{"formula": "4H-SiC", "sg": "P6_3mc", "case": "Mg-F pair (Mg_Si–F_i), 4H polytype, charge +1, spin 1, on the quasi-cubic site of Si, about Cs symmetry, nucleus: C with 4 Si at 1.88 to 1.90 Å, 2.82 Å from the atom with the most spin, mean of 2 alike", "xc": "r²SCAN on HSE06 geometries", "remark": "in a test radical the isotropic part was over 25% off the all-electron value", "¹³C isotropic hyperfine parameter a_iso [MHz]": 8.39, "dipolar ¹³C hyperfine coupling constant T (A∥ = a_iso + 2T) [MHz]": 3.55}